First-principles data

r2SCAN+rVV10 gives the (001) surface of BiSeBr (Pnma) (ending in Br over Bi, from the bulk band edges) a VBM depth below vacuum of 6.70 eV.
DFT-HSE06 predicts that a substitutionally disordered alloy of GaSb0.244As0.756 (F-43m, No. 216) has a bandgap calculated with spin–orbit coupling (SOC) of 0.96 eV and a theoretical band-gap bowing of 1.12 eV.
DFT-r2SCAN gives a dilute Sr atom occupying a Hf lattice site (SrHf) in rock salt HfN (Fm-3m, No. 225) a solution enthalpy at the solid solubility limit of 1.36 eV and a ΔV of 8.5 Å³ per solute atom.
r2SCAN+rVV10 with HSE06 band edges predicts that Al on Mg's site in Mg2Cd3TeS4 (I-4m2) has a (+1/0) charge transition level above the VBM of 1.73 eV and a donor ionization energy (+1/0) of 0.04 eV.
DFT-r2SCAN predicts that a CoErSi(100) slab (Pnma, No. 62) (top layer Er, then Co) has a work function φ of 2.55 eV.
r2SCAN with HSE06 band edges predicts that Mg on Cu's site in AgCuS (Pnma) (in the growth that favours it most) (remark: further charges may be stable) has a charge-state +1 formation energy (E_F at the VB maximum) of 0.94 eV and a charge-state -1 formation energy (E_F at the VB maximum) of 3.08 eV.
DD-RSH-CAM gives an Y self-interstitial (Y_{i}) in ScY3O6 (Ia-3, No. 206) (remark: further charges may be stable) a (+3/+2) charge transition level above the VBM of 4.50 eV, a (+3/+2) charge transition level below the CBM of 2.22 eV, a (+2/+1) charge transition level above the VBM of 5.49 eV and a (+2/+1) charge transition level below the CBM of 1.24 eV.
r2SCAN+rVV10 with HSE06 band edges predicts that interstitial H in PdSeO3 (P21/m) has a (+1/0) charge transition level above the VBM of 1.16 eV, a donor ionization energy (+1/0) of 1.69 eV, an acceptor ionization energy (0/-1) of 2.25 eV and a (0/-1) charge transition level below the CBM of 0.59 eV.
r2SCAN+rVV10 with HSE06 band edges predicts that an O atom occupying an As lattice site (OAs) in Ag3K3As2 (R-3m, No. 166) has a zero-phonon line energy E_ZPL for capture of a hole by the defect with charge -1 of 1.29 eV, a lattice reorganization energy λ (h⁺ capture, initial q = -1) of 0.26 eV, an average vibrational quantum for hole capture by a center of charge -1 of 23 meV, a HR factor S, lower limit (h⁺ capture, charge state -1) of 11.3, a classical barrier for nonradiative hole capture in charge state -1 of 1.02 eV and an emission maximum assuming radiative hole capture by a center of charge -1 of 1.03 eV.
r2SCAN+rVV10 gives a Ca2N(0001) slab (R-3m, No. 166) (top layer Ca, then N) an outward shift δz of outer Ca atoms with respect to mid-slab of -0.08 Å.
r2SCAN+rVV10 with HSE06 band edges gives Ba vacancy in Ba2MgBi2 (Cmc21) (site 4a at 0 0.03 0, in the growth that favours it most) (remark: further charges may be stable) a charge-state -2 formation energy (E_F at the VB maximum) of 2.63 eV.
DFT-r2SCAN predicts that a Sc6SiTe5(131) slab (C2/m, No. 12) (top layer Sc, then Sc4SiTe5) has a work function φ of 3.43 eV.
DFT-r2SCAN predicts that an In4IrSc5(100) slab (P4/mmm, No. 123) (top layer IrIn4, then 5 Sc) has a work function φ of 4.15 eV.
r2SCAN+rVV10 predicts that ZnPdCaBa (R3m, No. 160) has a formation energy from the elements of -0.42 eV atom⁻¹.
r2SCAN+rVV10 gives a SbTeSe(001) slab (C2/m, No. 12) (top layer Te, then Te) a work function φ of 5.01 eV.
DFT-HSE06 predicts that an O self-interstitial next to a C atom occupying a Si lattice site (O_{i}–C_{Si}) in alpha-quartz SiO2 (remark: C_Si–O_i(-2) is lower with its parts further apart; some electrons of C_Si(-2) may be the host's own; the host may rearrange around C_Si(-2)) has a binding energy E_b (E_F at the CBM, > 0 is attractive) of -0.09 eV.
DFT-HSE06 predicts that a Zn atom occupying a Ga lattice site next to a Li atom occupying a Ga lattice site (ZnGa–LiGa) in β-Ga2O3 (remark: the host may rearrange around Li_Ga–Zn_Ga(+1)) has a spin magnetic moment in the +1 charge state of 2 μB.
r2SCAN+rVV10 with HSE06 band edges predicts that antisite Ga on the In sublattice (GaIn) in CuAu-I ordered GaInAs2 (in the growth that favours it most) has a formation energy (E_F = E_g/2) of -0.01 eV.
DFT-HSE06 gives an Al2Cu2Te3Se(110) slab (C2, No. 5) (top layer Cu, then Te and Cu, from the bulk band edges) a VBM depth below vacuum of 5.40 eV.
r2SCAN with HSE06 band edges predicts that an Y self-interstitial (Y_{i}) in YF3 (P63/m, No. 176) (in the growth that favours it most) has a charge-state +3 formation energy (E_F at the VB maximum) of -20.25 eV, a charge-state +2 formation energy (E_F at the VB maximum) of -12.38 eV, a charge-state +1 formation energy (E_F at the VB maximum) of -4.22 eV, a charge-state 0 formation energy (E_F at the VB maximum) of 3.99 eV, a charge-state -2 formation energy (E_F at the VB maximum) of 23.25 eV and a charge-state -3 formation energy (E_F at the VB maximum) of 32.72 eV.
DFT-HSE06 gives a substitutionally disordered alloy of Al0.369Ga0.631P (F-43m, No. 216) a bandgap calculated with spin–orbit coupling (SOC) of 2.25 eV, a smallest vertical energy gap at the Brillouin-zone points calculated of 3.20 eV and a theoretical band-gap bowing of 0.06 eV.
DFT-HSE06 gives C on P's site next to Zn on In's site in zinc-blende InP (F-43m) (remark: C_P–Zn_In(+2) can rearrange into a lower defect; the host may rearrange around C_P–Zn_In(+2)) a binding energy E_b (C_{P}^{-1} + Zn_{In}^{-1} + 4 h⁺ ⇌ (C_{P}–Zn_{In})^{+2}, > 0 is attractive) of 0.28 eV.
r2SCAN with HSE06 band edges gives an interstitial H atom (H_{i}) in TiHfO4 (P2/c, No. 13) a (+1/-1) charge transition level above the VBM of 3.96 eV and a (+1/-1) charge transition level below the CBM of 0.87 eV.
DFT-HSE06 gives a W atom occupying a Hf lattice site next to a Ca atom occupying a Hf lattice site (WHf–CaHf) in monoclinic HfO2 (remark: the host may rearrange around Ca_Hf–W_Hf(+2)) a metastable (+2/+1) charge transition level above the VBM of 0.97 eV and a metastable (+2/+1) charge transition level below the CBM of 4.72 eV.
DFT-HSE06 gives a RuMg2LiH7(10-11) slab (P63/mmc, No. 194) (top layer MgH3 (out of LiMgH3), then H (out of MgH2), Ru, MgH (out of MgH2) and LiMgH3, from the bulk band edges) an electron affinity (EA) of 1.81 eV.
DFT-r2SCAN predicts that a RhSbO4(101) slab (I41md, No. 109) (top layer half a plane of Sb, then O) has a γ_avg of 1.71 J/m2 and an azimuthally averaged mean surface stress (tensile > 0) of 1.4 N/m.
DFT-r2SCAN predicts that a Hf7Ca2O16(11-23) slab (R-3, No. 148) (top layer 5 O, then 3 O) has a tensile surface stress τ averaged over in-plane directions of 4.4 N/m.
DFT-HSE06 gives an interstitial Cu atom next to a C atom occupying an O lattice site (Cu_{i}–C_{O}) in alpha-Al2O3 (remark: C_O–Cu_i(+4) may not be converged; a level of C_O–Cu_i may be missing) a spin magnetic moment in the +4 charge state of 1 μB.
DFT-r2SCAN gives an AuCa(010) slab (Cmcm, No. 63) (top layer Ca, then Au) a tensile surface stress τ averaged over in-plane directions of 0.6 N/m.
DFT-r2SCAN gives a CdMg2S3(132) slab (Fdd2, No. 43) (top layer CdMg2S3, then CdMg2S3) a γ_avg of 0.61 J/m2, an occupied surface-state energy referenced to the valence band top of 0.13 eV and an azimuthally averaged mean surface stress (tensile > 0) of 0.0 N/m.
r2SCAN+rVV10 predicts that an Al2Ba3As4(001) slab (Pnma, No. 62) (top layer Ba, then As, from the bulk band edges) has a VBM depth below vacuum of 3.01 eV.
DFT-r2SCAN predicts that a CsV3O12Se2(10-10) slab (P63, No. 173) (top layer O, then half a plane of O, half a plane of O and CsVSe) has a surface energy per unit area of 0.43 J/m2.